Relaxed structures from a DFT study of these cases:
- H2 adsorbed on a full inhibitor layer of diethyl sulfide (bound by Et2S → C2H5S* + C2H5*; 2.5 per nm²) on bare Ru(0001)
- the reaction C2H5S* + H2 → C2H6S + H* at a full inhibitor layer of diethyl sulfide (bound by Et2S → C2H5S* + C2H5*; 2.5 per nm²) on bare Ru(0001)

They can include metastable forms and reference structures, such as a clean host or a free molecule. Learned potentials proposed many of the starting structures, and made any amorphous part.

A slab (C16H40Ru100S4), relaxed in r2SCAN+rVV10 with the first 50 atoms held:
160
Lattice="13.485 0 0 -6.7425 11.6784 0 0 0 27.5" pbc="T T F"
Ru 0 1.557 6
Ru 2.697 1.557 6
Ru 5.394 1.557 6
Ru 8.091 1.557 6
Ru 10.788 1.557 6
Ru -1.349 3.893 6
Ru 1.348 3.893 6
Ru 4.045 3.893 6
Ru 6.742 3.893 6
Ru 9.439 3.893 6
Ru -2.697 6.229 6
Ru 0 6.229 6
Ru 2.697 6.229 6
Ru 5.394 6.229 6
Ru 8.091 6.229 6
Ru -4.046 8.564 6
Ru -1.349 8.564 6
Ru 1.348 8.564 6
Ru 4.045 8.564 6
Ru 6.742 8.564 6
Ru -5.394 10.9 6
Ru -2.697 10.9 6
Ru 0 10.9 6
Ru 2.697 10.9 6
Ru 5.394 10.9 6
Ru 1.348 0.779 8.126
Ru 4.045 0.779 8.126
Ru 6.742 0.779 8.126
Ru 9.439 0.779 8.126
Ru 12.136 0.779 8.126
Ru 0 3.114 8.126
Ru 2.697 3.114 8.126
Ru 5.394 3.114 8.126
Ru 8.091 3.114 8.126
Ru 10.788 3.114 8.126
Ru -1.349 5.45 8.126
Ru 1.348 5.45 8.126
Ru 4.045 5.45 8.126
Ru 6.742 5.45 8.126
Ru 9.439 5.45 8.126
Ru -2.697 7.786 8.126
Ru 0 7.786 8.126
Ru 2.697 7.786 8.126
Ru 5.394 7.786 8.126
Ru 8.091 7.786 8.126
Ru -4.046 10.121 8.126
Ru -1.349 10.121 8.126
Ru 1.348 10.121 8.126
Ru 4.045 10.121 8.126
Ru 6.742 10.121 8.126
Ru 0 1.552 10.232
Ru 5.393 1.567 10.247
Ru 10.783 1.558 10.233
Ru 4.047 3.904 10.226
Ru 6.733 3.881 10.247
Ru -2.696 6.231 10.248
Ru 0 6.231 10.224
Ru 8.101 6.222 10.242
Ru 6.741 8.547 10.247
Ru -4.045 8.563 10.241
Ru -1.35 8.561 10.244
Ru 4.048 8.562 10.237
Ru -2.693 10.891 10.245
Ru 5.382 10.906 10.25
Ru 2.687 1.555 10.264
Ru 8.1 1.553 10.266
Ru -1.357 3.9 10.253
Ru 1.346 3.898 10.254
Ru 9.443 3.893 10.258
Ru 2.698 6.231 10.253
Ru 5.39 6.227 10.25
Ru 1.337 8.567 10.28
Ru -5.384 10.91 10.257
Ru -0.005 10.893 10.252
Ru 2.703 10.917 10.257
Ru 4.038 0.742 12.293
Ru 1.36 0.765 12.341
Ru 6.721 0.778 12.278
Ru 12.096 0.763 12.323
Ru -0.011 3.109 12.305
Ru 2.717 3.144 12.299
Ru 5.375 3.136 12.304
Ru 8.104 3.123 12.301
Ru 10.772 3.118 12.287
Ru -1.4 5.418 12.346
Ru 1.344 5.449 12.326
Ru 4.041 5.376 12.334
Ru 9.395 5.373 12.336
Ru 6.771 5.462 12.29
Ru -2.708 7.788 12.322
Ru -0.016 7.83 12.344
Ru 2.702 7.772 12.326
Ru 5.411 7.755 12.324
Ru 8.067 7.782 12.315
Ru -4.058 10.132 12.325
Ru 1.351 10.138 12.306
Ru 4.066 10.121 12.312
Ru 6.742 10.11 12.259
Ru -1.317 10.193 12.337
Ru 9.416 0.751 12.363
S -0.042 1.563 14.002
C 4.059 4.028 14.038
S -0.011 6.245 13.996
S 4.1 8.54 14.036
S -4.145 8.596 14.037
C 8.241 4.685 14.07
C -1.352 11.535 14.057
H 4.462 0.517 14.206
H 6.225 0.62 14.189
H 3.184 3.295 14.183
H 4.965 3.323 14.189
H 7.98 3.581 14.211
H 7.233 5.184 14.252
C 9.048 0.046 14.357
H 1.616 10.837 14.41
H 3.278 11.314 14.63
H 7.669 1.529 15.228
H 7.056 10.017 15.21
H 10.021 4.427 15.272
C 4.038 4.881 15.312
C 9.108 5.026 15.288
H 3.149 5.515 15.313
H 4.913 5.533 15.343
H 9.411 6.073 15.269
H -0.393 10.062 15.333
C -1.294 10.678 15.327
C 8.636 1.059 15.422
H -2.153 10.008 15.359
H 9.375 1.864 15.47
H -5 10.952 15.634
H 1.412 3.41 15.743
C -0.031 1.816 15.83
C 0.108 6.419 15.829
C -4.731 8.819 15.79
H -1.446 7.903 15.91
H 5.552 8.175 15.893
C 4.49 8.423 15.854
C -5.579 10.065 15.9
H 2.119 1.818 16.023
H -0.902 2.443 16.035
H 0.959 7.087 15.986
H 8.199 7.91 16.029
H 4.031 4.263 16.22
H 8.577 4.829 16.229
H 0.352 5.427 16.215
H 3.917 7.571 16.222
H 4.715 10.545 16.185
H -1.299 11.298 16.232
H -0.184 0.832 16.279
C 1.268 2.46 16.263
H -1.999 6.263 16.252
H 8.585 0.593 16.417
C -1.18 6.967 16.403
H -3.838 8.864 16.417
H 3.102 9.93 16.546
C 4.166 9.698 16.601
H 7.523 10.176 16.92
H 1.265 2.645 17.341
H -1.07 7.152 17.475
H 4.443 9.591 17.654

A slab (C16H42Ru100S4), relaxed in r2SCAN+rVV10 with the first 50 atoms held:
162
Lattice="13.485 0 0 -6.7425 11.6784 0 0 0 27.5" pbc="T T F"
Ru 0 1.557 6
Ru 2.697 1.557 6
Ru 5.394 1.557 6
Ru 8.091 1.557 6
Ru 10.788 1.557 6
Ru -1.349 3.893 6
Ru 1.348 3.893 6
Ru 4.045 3.893 6
Ru 6.742 3.893 6
Ru 9.439 3.893 6
Ru -2.697 6.229 6
Ru 0 6.229 6
Ru 2.697 6.229 6
Ru 5.394 6.229 6
Ru 8.091 6.229 6
Ru -4.046 8.564 6
Ru -1.349 8.564 6
Ru 1.348 8.564 6
Ru 4.045 8.564 6
Ru 6.742 8.564 6
Ru -5.394 10.9 6
Ru -2.697 10.9 6
Ru 0 10.9 6
Ru 2.697 10.9 6
Ru 5.394 10.9 6
Ru 1.348 0.779 8.126
Ru 4.045 0.779 8.126
Ru 6.742 0.779 8.126
Ru 9.439 0.779 8.126
Ru 12.136 0.779 8.126
Ru 0 3.114 8.126
Ru 2.697 3.114 8.126
Ru 5.394 3.114 8.126
Ru 8.091 3.114 8.126
Ru 10.788 3.114 8.126
Ru -1.349 5.45 8.126
Ru 1.348 5.45 8.126
Ru 4.045 5.45 8.126
Ru 6.742 5.45 8.126
Ru 9.439 5.45 8.126
Ru -2.697 7.786 8.126
Ru 0 7.786 8.126
Ru 2.697 7.786 8.126
Ru 5.394 7.786 8.126
Ru 8.091 7.786 8.126
Ru -4.046 10.121 8.126
Ru -1.349 10.121 8.126
Ru 1.348 10.121 8.126
Ru 4.045 10.121 8.126
Ru 6.742 10.121 8.126
Ru 10.785 1.548 10.232
Ru -0.002 1.555 10.229
Ru 5.392 1.568 10.246
Ru -1.35 3.904 10.249
Ru 4.048 3.906 10.228
Ru 6.731 3.881 10.249
Ru 9.437 3.903 10.246
Ru -2.702 6.226 10.238
Ru -0.002 6.231 10.23
Ru 2.697 6.225 10.242
Ru 8.104 6.229 10.247
Ru -4.045 8.566 10.24
Ru -1.351 8.562 10.245
Ru 4.048 8.562 10.234
Ru -2.693 10.891 10.244
Ru -0.007 10.897 10.249
Ru 5.386 10.907 10.243
Ru 2.692 1.556 10.263
Ru 8.105 1.558 10.267
Ru 1.345 3.895 10.257
Ru 5.388 6.231 10.254
Ru 1.334 8.57 10.276
Ru 6.74 8.55 10.255
Ru -5.384 10.907 10.252
Ru 2.704 10.921 10.259
Ru 4.041 0.745 12.291
Ru 12.114 0.748 12.319
Ru 1.367 0.763 12.329
Ru 6.719 0.78 12.278
Ru -0.006 3.102 12.305
Ru 2.718 3.145 12.301
Ru 5.373 3.136 12.305
Ru 8.083 3.128 12.29
Ru 10.768 3.121 12.335
Ru -1.378 5.449 12.327
Ru 1.347 5.447 12.325
Ru 4.038 5.377 12.328
Ru 9.379 5.395 12.334
Ru 6.771 5.458 12.288
Ru -2.709 7.79 12.321
Ru -0.016 7.825 12.345
Ru 2.695 7.77 12.309
Ru 5.415 7.754 12.333
Ru 8.072 7.788 12.321
Ru -4.056 10.134 12.319
Ru 1.354 10.144 12.307
Ru 4.067 10.112 12.307
Ru 6.741 10.116 12.259
Ru -1.316 10.195 12.332
Ru 9.416 0.726 12.38
H 10.484 2.458 13.882
S 0 1.544 14.006
H 10.887 3.303 14.025
C 4.06 4.051 14.047
S -0.015 6.229 14.001
S 4.031 8.54 14.005
S -4.118 8.608 14.034
C 8.209 4.739 14.064
C -1.344 11.535 14.055
H 4.457 0.492 14.214
H 6.213 0.639 14.188
H 3.189 3.32 14.198
H 4.968 3.353 14.203
H 8.009 3.621 14.203
H 7.158 5.177 14.204
H 1.602 10.755 14.368
C 2.286 11.655 14.363
H 3.253 11.241 14.665
H 7.649 1.485 15.195
C 4.034 4.93 15.305
C 8.95 5.152 15.34
H 3.134 5.55 15.296
H 4.897 5.599 15.319
H -2.027 9.901 15.302
H -0.288 10.137 15.329
C -1.246 10.66 15.309
H 9.939 4.692 15.379
H 9.091 6.232 15.357
H -5.767 10.611 15.375
C 8.559 0.94 15.453
H 9.33 1.693 15.641
H 1.418 3.455 15.724
C 0.033 1.809 15.833
C -0.073 6.163 15.843
C 3.924 8.746 15.836
C -4.497 8.936 15.83
H -4.113 11.057 15.76
H -2.163 6.662 15.921
H 5.165 10.507 15.855
H 2.182 1.888 15.995
H -0.857 2.407 16.047
H 2.975 9.26 16.009
C -4.922 10.373 16.024
H -0.171 5.103 16.087
H -1.083 8.04 16.13
H 8.201 8.227 16.095
H 6.04 8.998 16.12
C 1.314 2.502 16.246
H 4.04 4.33 16.224
H 8.397 4.857 16.241
H 0.899 6.522 16.19
H -1.338 11.252 16.229
H -0.08 0.827 16.295
H 3.872 7.74 16.255
C 5.114 9.53 16.343
H 8.378 0.415 16.401
C -1.225 6.988 16.373
H -3.594 8.682 16.388
H -5.21 10.548 17.066
H 1.32 2.688 17.324
H 5.047 9.679 17.424
H -1.301 6.884 17.459

A slab (C16H42Ru100S4), relaxed in r2SCAN+rVV10 with the first 50 atoms held:
162
Lattice="13.485 0 0 -6.7425 11.6784 0 0 0 27.5" pbc="T T F"
Ru 0 1.557 6
Ru 2.697 1.557 6
Ru 5.394 1.557 6
Ru 8.091 1.557 6
Ru 10.788 1.557 6
Ru -1.349 3.893 6
Ru 1.348 3.893 6
Ru 4.045 3.893 6
Ru 6.742 3.893 6
Ru 9.439 3.893 6
Ru -2.697 6.229 6
Ru 0 6.229 6
Ru 2.697 6.229 6
Ru 5.394 6.229 6
Ru 8.091 6.229 6
Ru -4.046 8.564 6
Ru -1.349 8.564 6
Ru 1.348 8.564 6
Ru 4.045 8.564 6
Ru 6.742 8.564 6
Ru -5.394 10.9 6
Ru -2.697 10.9 6
Ru 0 10.9 6
Ru 2.697 10.9 6
Ru 5.394 10.9 6
Ru 1.348 0.779 8.126
Ru 4.045 0.779 8.126
Ru 6.742 0.779 8.126
Ru 9.439 0.779 8.126
Ru 12.136 0.779 8.126
Ru 0 3.114 8.126
Ru 2.697 3.114 8.126
Ru 5.394 3.114 8.126
Ru 8.091 3.114 8.126
Ru 10.788 3.114 8.126
Ru -1.349 5.45 8.126
Ru 1.348 5.45 8.126
Ru 4.045 5.45 8.126
Ru 6.742 5.45 8.126
Ru 9.439 5.45 8.126
Ru -2.697 7.786 8.126
Ru 0 7.786 8.126
Ru 2.697 7.786 8.126
Ru 5.394 7.786 8.126
Ru 8.091 7.786 8.126
Ru -4.046 10.121 8.126
Ru -1.349 10.121 8.126
Ru 1.348 10.121 8.126
Ru 4.045 10.121 8.126
Ru 6.742 10.121 8.126
Ru 10.784 1.548 10.23
Ru -0.003 1.555 10.228
Ru 5.391 1.567 10.245
Ru 4.047 3.905 10.227
Ru 6.731 3.879 10.249
Ru 9.436 3.902 10.246
Ru -2.7 6.226 10.245
Ru -0.002 6.231 10.232
Ru 5.388 6.227 10.246
Ru 8.103 6.227 10.243
Ru 6.74 8.548 10.246
Ru -4.046 8.565 10.239
Ru -1.352 8.563 10.241
Ru 4.048 8.561 10.236
Ru -2.693 10.89 10.243
Ru 5.383 10.905 10.248
Ru 2.691 1.556 10.262
Ru 8.105 1.558 10.268
Ru -1.349 3.905 10.25
Ru 1.346 3.896 10.255
Ru 2.698 6.23 10.253
Ru 1.337 8.569 10.28
Ru -5.383 10.907 10.253
Ru -0.007 10.893 10.25
Ru 2.703 10.919 10.262
Ru 4.039 0.742 12.29
Ru 1.365 0.764 12.328
Ru 6.717 0.78 12.275
Ru 12.113 0.752 12.317
Ru -0.004 3.101 12.302
Ru 2.716 3.144 12.299
Ru 5.373 3.134 12.304
Ru 8.081 3.13 12.292
Ru 10.764 3.118 12.334
Ru -1.38 5.447 12.336
Ru 1.349 5.45 12.326
Ru 4.041 5.377 12.332
Ru 9.375 5.393 12.331
Ru 6.768 5.462 12.286
Ru -2.711 7.79 12.322
Ru -0.017 7.821 12.336
Ru 2.702 7.773 12.324
Ru 5.408 7.755 12.319
Ru 8.07 7.787 12.314
Ru -4.057 10.131 12.321
Ru 1.352 10.146 12.312
Ru 4.072 10.115 12.314
Ru 6.742 10.11 12.256
Ru -1.322 10.192 12.334
Ru 9.412 0.726 12.371
H 10.503 2.527 13.919
S -0.008 1.547 14.003
H 10.934 3.353 14.017
C 4.057 4.028 14.038
S 0.003 6.254 14.007
S 4.109 8.535 14.038
S -4.153 8.607 14.044
C 8.21 4.74 14.064
C -1.371 11.524 14.055
H 4.441 0.506 14.2
H 6.202 0.608 14.187
H 3.181 3.297 14.184
H 4.962 3.323 14.191
H 7.986 3.627 14.208
H 7.17 5.202 14.206
H 1.549 10.725 14.339
C 2.234 11.629 14.329
H 3.196 11.209 14.627
H 7.618 1.475 15.174
H 7.09 10.126 15.197
C 4.035 4.886 15.309
C 8.976 5.136 15.332
H 3.15 5.527 15.304
H 4.914 5.532 15.34
H 9.257 6.188 15.3
H -0.42 10.055 15.342
C -1.321 10.67 15.327
C 8.515 0.908 15.428
H 9.899 4.56 15.412
H -2.178 9.998 15.355
H 9.3 1.643 15.628
H -4.935 11.015 15.612
H 1.363 3.482 15.712
C -0.016 1.834 15.826
C 0.102 6.504 15.835
H -1.565 7.861 15.832
C 4.553 8.438 15.845
C -4.741 8.875 15.792
H 5.62 8.211 15.853
C -5.544 10.15 15.887
H 2.129 1.926 16.04
H -0.912 2.432 16.014
H 0.901 7.237 15.969
H 8.156 7.99 16.042
H 4.02 4.272 16.219
H 8.381 4.955 16.236
H 4.007 7.577 16.234
H 4.747 10.566 16.156
H -1.334 11.292 16.232
H -0.135 0.856 16.297
C 1.252 2.54 16.255
H 0.414 5.549 16.262
H -1.99 6.207 16.264
H 8.32 0.375 16.369
C -1.228 6.979 16.378
H -3.849 8.895 16.422
C 4.227 9.711 16.593
H 3.156 9.922 16.572
H -5.924 10.283 16.906
H 1.231 2.751 17.328
H -1.14 7.231 17.438
H 4.537 9.617 17.638

A slab (C16H40Ru100S4), relaxed in r2SCAN+rVV10 with the first 50 atoms held:
160
Lattice="13.485 0 0 -6.7425 11.6784 0 0 0 27.5" pbc="T T F"
Ru 0 1.557 6
Ru 2.697 1.557 6
Ru 5.394 1.557 6
Ru 8.091 1.557 6
Ru 10.788 1.557 6
Ru -1.349 3.893 6
Ru 1.348 3.893 6
Ru 4.045 3.893 6
Ru 6.742 3.893 6
Ru 9.439 3.893 6
Ru -2.697 6.229 6
Ru 0 6.229 6
Ru 2.697 6.229 6
Ru 5.394 6.229 6
Ru 8.091 6.229 6
Ru -4.046 8.564 6
Ru -1.349 8.564 6
Ru 1.348 8.564 6
Ru 4.045 8.564 6
Ru 6.742 8.564 6
Ru -5.394 10.9 6
Ru -2.697 10.9 6
Ru 0 10.9 6
Ru 2.697 10.9 6
Ru 5.394 10.9 6
Ru 1.348 0.779 8.126
Ru 4.045 0.779 8.126
Ru 6.742 0.779 8.126
Ru 9.439 0.779 8.126
Ru 12.136 0.779 8.126
Ru 0 3.114 8.126
Ru 2.697 3.114 8.126
Ru 5.394 3.114 8.126
Ru 8.091 3.114 8.126
Ru 10.788 3.114 8.126
Ru -1.349 5.45 8.126
Ru 1.348 5.45 8.126
Ru 4.045 5.45 8.126
Ru 6.742 5.45 8.126
Ru 9.439 5.45 8.126
Ru -2.697 7.786 8.126
Ru 0 7.786 8.126
Ru 2.697 7.786 8.126
Ru 5.394 7.786 8.126
Ru 8.091 7.786 8.126
Ru -4.046 10.121 8.126
Ru -1.349 10.121 8.126
Ru 1.348 10.121 8.126
Ru 4.045 10.121 8.126
Ru 6.742 10.121 8.126
Ru 0 1.551 10.232
Ru 5.393 1.567 10.247
Ru 10.783 1.558 10.233
Ru 4.047 3.904 10.225
Ru 6.733 3.882 10.246
Ru -2.695 6.23 10.249
Ru 0.001 6.232 10.224
Ru 8.1 6.223 10.241
Ru 6.741 8.547 10.248
Ru -4.046 8.562 10.241
Ru -1.351 8.561 10.244
Ru 4.048 8.561 10.238
Ru -2.694 10.89 10.245
Ru 5.381 10.906 10.25
Ru 2.688 1.555 10.264
Ru 8.1 1.554 10.266
Ru -1.357 3.9 10.253
Ru 1.345 3.898 10.254
Ru 9.442 3.893 10.258
Ru 2.697 6.23 10.252
Ru 5.39 6.227 10.251
Ru 1.337 8.567 10.279
Ru -5.385 10.91 10.257
Ru -0.005 10.894 10.252
Ru 2.702 10.917 10.257
Ru 4.037 0.741 12.293
Ru 1.36 0.765 12.341
Ru 6.721 0.778 12.28
Ru 12.096 0.763 12.322
Ru -0.012 3.109 12.305
Ru 2.717 3.145 12.299
Ru 5.373 3.135 12.303
Ru 8.104 3.124 12.302
Ru 10.771 3.119 12.287
Ru -1.4 5.418 12.346
Ru 1.344 5.449 12.326
Ru 4.04 5.376 12.333
Ru 9.394 5.374 12.335
Ru 6.771 5.462 12.29
Ru -2.708 7.789 12.322
Ru -0.016 7.83 12.345
Ru 2.7 7.772 12.325
Ru 5.41 7.755 12.325
Ru 8.067 7.781 12.316
Ru -4.058 10.133 12.325
Ru 1.351 10.136 12.305
Ru 4.064 10.121 12.312
Ru 6.742 10.111 12.259
Ru -1.316 10.193 12.337
Ru 9.415 0.752 12.363
S -0.045 1.562 14.002
C 4.055 4.027 14.038
S -0.01 6.247 13.997
S 4.096 8.54 14.036
S -4.148 8.598 14.038
C 8.243 4.689 14.072
C -1.347 11.534 14.058
H 4.468 0.515 14.211
H 6.231 0.618 14.191
H 3.18 3.293 14.181
H 4.962 3.324 14.189
H 7.984 3.585 14.214
H 7.237 5.188 14.256
C 9.058 0.064 14.366
H 1.635 10.851 14.428
H 3.296 11.343 14.632
H 7.669 1.533 15.241
H 7.031 10.002 15.198
H 10.034 4.44 15.261
C 4.03 4.878 15.313
C 9.116 5.031 15.286
H 3.139 5.509 15.313
H 4.903 5.531 15.346
H 9.412 6.081 15.269
H -0.379 10.058 15.325
C -1.283 10.672 15.324
C 8.647 1.081 15.426
H -2.139 9.998 15.359
H 9.372 1.899 15.458
H -5.034 10.958 15.602
C -0.045 1.812 15.83
H 1.391 3.413 15.754
C 0.12 6.45 15.828
C -4.74 8.83 15.786
H -1.48 7.885 15.893
H 5.524 8.161 15.91
C 4.463 8.411 15.858
C -5.602 10.068 15.884
H 2.104 1.824 16.033
H -0.92 2.436 16.03
H 0.953 7.144 15.966
H 8.2 7.917 16.034
H 4.022 4.259 16.22
H 8.593 4.827 16.229
H 0.395 5.471 16.227
H 3.883 7.558 16.211
H 4.691 10.529 16.212
H -1.285 11.288 16.232
H -0.197 0.828 16.277
C 1.249 2.462 16.271
H -1.977 6.238 16.28
H 8.616 0.624 16.426
C -1.179 6.97 16.404
H -3.849 8.892 16.415
H 3.068 9.919 16.533
C 4.13 9.681 16.608
H 7.503 10.188 16.904
H 1.24 2.643 17.349
H -1.063 7.184 17.47
H 4.383 9.563 17.666

A slab (C16H40Ru100S4), relaxed in r2SCAN+rVV10 with the first 50 atoms held:
160
Lattice="13.485 0 0 -6.7425 11.6784 0 0 0 27.5" pbc="T T F"
Ru 0 1.557 6
Ru 2.697 1.557 6
Ru 5.394 1.557 6
Ru 8.091 1.557 6
Ru 10.788 1.557 6
Ru -1.349 3.893 6
Ru 1.348 3.893 6
Ru 4.045 3.893 6
Ru 6.742 3.893 6
Ru 9.439 3.893 6
Ru -2.697 6.229 6
Ru 0 6.229 6
Ru 2.697 6.229 6
Ru 5.394 6.229 6
Ru 8.091 6.229 6
Ru -4.046 8.564 6
Ru -1.349 8.564 6
Ru 1.348 8.564 6
Ru 4.045 8.564 6
Ru 6.742 8.564 6
Ru -5.394 10.9 6
Ru -2.697 10.9 6
Ru 0 10.9 6
Ru 2.697 10.9 6
Ru 5.394 10.9 6
Ru 1.348 0.779 8.126
Ru 4.045 0.779 8.126
Ru 6.742 0.779 8.126
Ru 9.439 0.779 8.126
Ru 12.136 0.779 8.126
Ru 0 3.114 8.126
Ru 2.697 3.114 8.126
Ru 5.394 3.114 8.126
Ru 8.091 3.114 8.126
Ru 10.788 3.114 8.126
Ru -1.349 5.45 8.126
Ru 1.348 5.45 8.126
Ru 4.045 5.45 8.126
Ru 6.742 5.45 8.126
Ru 9.439 5.45 8.126
Ru -2.697 7.786 8.126
Ru 0 7.786 8.126
Ru 2.697 7.786 8.126
Ru 5.394 7.786 8.126
Ru 8.091 7.786 8.126
Ru -4.046 10.121 8.126
Ru -1.349 10.121 8.126
Ru 1.348 10.121 8.126
Ru 4.045 10.121 8.126
Ru 6.742 10.121 8.126
Ru 0 1.551 10.232
Ru 10.78 1.558 10.235
Ru -1.36 3.9 10.244
Ru 4.048 3.902 10.227
Ru 6.733 3.88 10.248
Ru -2.699 6.233 10.228
Ru 0 6.231 10.222
Ru 2.694 6.226 10.249
Ru 8.104 6.216 10.241
Ru 6.742 8.549 10.243
Ru -1.351 8.561 10.239
Ru 4.048 8.562 10.236
Ru -2.686 10.894 10.244
Ru 5.385 10.905 10.248
Ru 2.689 1.552 10.27
Ru 5.395 1.568 10.25
Ru 8.101 1.555 10.27
Ru 1.346 3.903 10.255
Ru 9.445 3.899 10.259
Ru 5.393 6.228 10.252
Ru -4.036 8.559 10.26
Ru 1.334 8.568 10.275
Ru -5.386 10.91 10.251
Ru -0.007 10.894 10.254
Ru 2.697 10.919 10.255
Ru 4.045 0.744 12.296
Ru 1.359 0.787 12.342
Ru 6.727 0.776 12.286
Ru 12.094 0.773 12.316
Ru -0.015 3.106 12.296
Ru 2.719 3.143 12.3
Ru 5.374 3.136 12.309
Ru 8.111 3.121 12.302
Ru 10.776 3.125 12.288
Ru -1.413 5.419 12.334
Ru 1.338 5.445 12.331
Ru 4.041 5.377 12.329
Ru 6.775 5.454 12.29
Ru 5.396 7.749 12.321
Ru -2.703 7.786 12.29
Ru 2.698 7.772 12.313
Ru 8.113 7.783 12.322
Ru -4.045 10.099 12.328
Ru 1.344 10.127 12.299
Ru 4.05 10.121 12.301
Ru 6.755 10.107 12.299
Ru 9.421 0.754 12.373
Ru 9.396 5.413 12.357
Ru -0.02 7.842 12.353
Ru -1.344 10.18 12.355
S -0.069 1.59 14.016
C 4.058 4.043 14.049
S -0.059 6.22 13.995
S 4.057 8.552 14.009
S -5.364 9.306 14.049
C 8.212 4.759 14.062
C -1.353 11.546 14.055
H 4.472 0.542 14.211
H 6.24 0.616 14.198
H 3.179 3.322 14.205
H 4.958 3.335 14.203
H 8.033 3.643 14.216
H 7.156 5.186 14.201
C 9.136 0.156 14.423
H 1.67 10.989 14.494
H 3.359 11.4 14.703
H 7.775 1.668 15.242
H 9.979 4.813 15.329
C 4.056 4.923 15.307
C 8.962 5.212 15.322
H 3.183 5.58 15.3
H 4.947 5.553 15.322
H 9.03 6.301 15.341
H -2.138 9.962 15.308
H -0.382 10.081 15.319
C -1.304 10.665 15.309
C 8.755 1.227 15.44
H 9.482 2.045 15.423
H 1.25 3.63 15.629
H -2.266 7.085 15.602
C -0.229 2.077 15.792
H -1.106 2.728 15.817
C -0.392 6.057 15.809
H -0.766 5.04 15.929
C 4.063 8.591 15.859
C -5.023 9.224 15.858
H -4.146 11.19 15.939
H 2.04 7.868 15.993
H -4.092 8.661 15.953
H 4.672 9.458 16.125
H 2.185 9.618 16.142
H 1.887 2.09 16.215
H 4.037 4.322 16.226
H 8.45 4.879 16.234
H 4.579 7.681 16.17
H -0.955 8.098 16.213
H -1.348 11.263 16.229
C 1.032 2.768 16.264
H 0.57 6.146 16.319
C -1.391 7.101 16.256
H 7.648 8.639 16.294
H -5.864 11.148 16.334
H -0.454 1.17 16.356
C 2.654 8.671 16.407
C -4.92 10.613 16.449
H 8.735 0.818 16.46
H 0.92 3.113 17.295
H -1.72 6.904 17.281
H 2.665 8.579 17.497
H -4.676 10.557 17.513
